Computed values

Compound	Space group	Theory	DOS near E<sub>F</sub> (about ±0.4 eV) [states/eV per atom]
CsTlTcFCl5	P4mm	DFT (LDA)	0.862